Computed values

1. alpha-GeTe (R3m), at 1.5 GPa: DFT-PBE computed minimum direct band gap 0.372 eV
2. RuIr3 (Pm-3m): DFT (LDA) computed VBM–CBM gap 0.00 eV